With DFT (r2SCAN), we obtain for CaAg6Si2 [P4/mmm] (remark: doubtful) a shear modulus (Hill average) of 32.84 GPa, a Young's modulus (Hill average) of 87.90 GPa, an elastic constant C12 of 56.02 GPa, an elastic constant C33 of 129.9 GPa, a Poisson's ratio (Hill average) of 0.338 and a longitudinal speed of sound in a polycrystal of 4.238 km/s.
Calculations on Mg6Rh2Pt [P-3m1, no. 164] with MS0 yield a formation energy of -0.47 eV per atom.
Calculations on Ba2ZnF6 [I4/mmm, no. 139] (-2% biaxial strain in the (110) plane) with HSE06+BSE yield a binding energy of the lowest direct exciton of 1.526 eV, an energy of the lowest bright exciton of 7.170 eV and a refractive index at 589 nm with excitons of 1.629.
Calculations on In3AlN3Sb [P3m1, no. 156] with PET-OMat-S (machine-learned potential) yield a formation energy of -0.19 eV per atom.